Simulation summary

r2SCAN+rVV10 gives BaSr2I6 in R-3m an electron effective mass of 0.90 electron masses. HISS gives ordered PtSe0.75S0.25 in No. 121 (remark: doubtful) an electron effective mass of 0.90 electron masses. r2SCAN+D4 gives Be3Mg2CdSe6 in No. 5 an electron effective mass of 0.22 electron masses. DFT (LDA) gives Au2AsPO8 in No. 5 an electron effective mass of 3.12 electron masses. DFT-PBEsol gives Cu2CdSiSe4 in No. 121 an electron effective mass of 0.05 electron masses. DFT-r2SCAN predicts that NaAg2AlF6 in No. 148 has an electron effective mass of 0.52 electron masses. DFT-r2SCAN predicts that Ba2Ag2SeTeCl2 in No. 99 has an electron effective mass of 0.29 electron masses. AM05 gives ordered Sn0.25Ge0.5Si0.25O2 in No. 65 an electron effective mass of 0.27 electron masses. TASK gives NaO3At in No. 161 an electron effective mass of 0.37 electron masses. DFT-PBEsol predicts that ordered AuAlS0.5Se1.5 in No. 5 has an electron effective mass of 0.28 electron masses. TASK predicts that Ba2Sb2Se5 in P21/c (remark: doubtful) has an electron effective mass of 0.78 electron masses. HSEsol predicts that Ba2SnPbO6 in C2/m has an electron effective mass of 0.24 electron masses. DFT-r2SCAN predicts that ordered KCaI0.5Br2.5 in No. 1 has an electron effective mass of 0.37 electron masses. DFT-PBEsol predicts that ordered Ba1.5Sr0.5BiInS5 in No. 8 has an electron effective mass of 0.28 electron masses. vdW-DF predicts that Ca4AsSbO in No. 107 has an electron effective mass of 0.26 electron masses. GLLB-SC gives ScBiS3 in No. 161 an electron effective mass of 0.76 electron masses. DFT-r2SCAN gives MgCdO2 in I-42d an electron effective mass of 0.27 electron masses. DFT-r2SCAN predicts that AuGaSTe in No. 9 has an electron effective mass of 0.34 electron masses. DFT-PBEsol predicts that GaAl2P2N in No. 44 has an electron effective mass of 0.21 electron masses. SCAN gives RuBiSe in No. 14 an electron effective mass of 0.51 electron masses. DFT-r2SCAN gives KAgTe in No. 187 an electron effective mass of 0.10 electron masses. rVV10 gives N4S5 in No. 4 (remark: doubtful) an electron effective mass of 1.46 electron masses. DFT-PBEsol predicts that chalcopyrite zinc germanium dinitride has an electron effective mass of 0.17 electron masses. DFT (LDA) predicts that HgPbS2 in No. 115 has an electron effective mass of 0.24 electron masses. AM05 predicts that MgAg2SiS4 in No. 31 has an electron effective mass of 0.22 electron masses. rVV10 gives C2I4S2 in P21/c an electron effective mass of 0.64 electron masses. WC gives NaLi3ZrSe4 in No. 215 an electron effective mass of 1.00 electron masses. rVV10 predicts that InSiS3 in No. 12 has an electron effective mass of 0.52 electron masses. SCAN predicts that LiCdAlTe3 in No. 8 has an electron effective mass of 0.20 electron masses. DFT-r2SCAN gives CsRb3Te2 in P-4m2 an electron effective mass of 0.32 electron masses. DFT-PBEsol gives Al3Tl2P3S3 in Pm an electron effective mass of 0.20 electron masses. N12 gives MgAl2Te4 in No. 82 an electron effective mass of 0.26 electron masses.